* Tl2InBiBr6 in R3, Cd substituting for Tl (site 2 of 2), 1 in 8: HISS theoretical largest energy gap near the Fermi level 1.099 eV, theoretical HOMO-LUMO gap 1.016 eV, net μ_spin per cell 1 μB, largest local spin magnetic moment μ_spin 0.455 μB
* β-Y2Si2O7 in C2/m, silver atom occupying a silicon lattice site, 1 in 6: r²SCAN0 (remark: doubtful) theoretical largest energy gap near the Fermi level 3.545 eV
* PbZrO4 in C2/c: DFT (PBEsol) (remark: doubtful: it relaxed to a cell whose proportions differ from the given one's by over 8%) theoretical largest energy gap near the Fermi level 1.550 eV, theoretical HOMO-LUMO gap 1.550 eV
* RbGeSbBr6 in P312, neutral interstitial lithium atom, 27-atom cell: AM05 (remark: doubtful: the cell's symmetry or starting geometry may have kept it from a lower structure) theoretical largest energy gap near the Fermi level 2.038 eV, theoretical HOMO-LUMO gap 0.358 eV